Computed values

## reaction Rh(EtCp)(chd)* → Rh(cyclo[CH2CHCHCHCHCH])(EtCp)* + H* on Rh(111) precovered with 1.3 (EtCp) per nm², 1.57 nm² cell, chd: 1,3-cyclohexadiene
RPBE//rev-vdW-DF2 results
remark: the reactant is unbound in this method, so this means little
E_TS − E_IS, with the adsorbed reactant as initial state: 0.67 eV

## amorphous In-Ga-Zn oxide (In:Ga:Zn = 10:1:1), O atom (bonded to 4 In; 3.13 Å from the defect) at interstitial H (charge -1; as H on metal; nearest metals In at 1.8 Å, In at 2.8 Å, Zn at 2.9 Å, Ga at 3.2 Å and In at 3.2 Å)
r2SCAN results
remark: not checked against measurements; a learned potential made the glass; usually not the lowest form at this charge; includes a lasting rearrangement of the glass; without the cell's charged background, about 0.2 eV higher per unit of positive charge; with the core hole its sign may differ
ΔE_B(O 1s, initial state) with respect to the pristine-film O average: -0.15 eV
O 1s binding energy shift without final-state effects, relative to the same atom in the absence of the defect: 0.06 eV